According to PBEsol, Na substituting for Sr in SrAg2S2 (Fddd) (1 in 6) has a substitution energy of 3.2 eV.

According to HSE06, Nb substituting for Ti (8-fold site) in Ti5Ge3 (P63/mcm) (1 in 20) has a substitution energy of 0.2 eV.

According to LDA, a Ga dopant on a Zn site in rubidium zinc indium arsenide (RbZnInAs₂) (C2/m, No. 12) (1 in 6) (remark: doubtful: it includes the strain energy of another functional's geometry) has a substitution energy of 0.0 eV.

At the r2SCAN level, a Cl dopant on an O site (site 3 of 3) in Ge₂Lu₂O₇ (C2/m, No. 12) (1 in 21) shows a substitution energy of 3.8 eV.

At the rVV10 level, a Bi dopant on a Nb site (site 1 of 2) in hafnium zirconium niobium sulfide (Hf₂ZrNb₂S₁₀) (P3m1, No. 156) (1 in 6) shows a substitution energy of 2.5 eV.

According to SCAN+rVV10, an Ir dopant on a Ru site in half-Heusler RuSbV (1 in 8) has a substitution energy of -0.3 eV.

According to PBEsol, a Zn dopant on a Ni site in intermetallic Ir₇Ni (Fm3̄m, No. 225) (1 in 4) has a substitution energy of -0.4 eV.

At the PET-OMAD-S (machine-learned potential) level, As substituting for S (next to 1 Ti and 2 Zr) in a sheet of Zr3TiS8 (1 in 24) shows a substitution energy of 2.4 eV.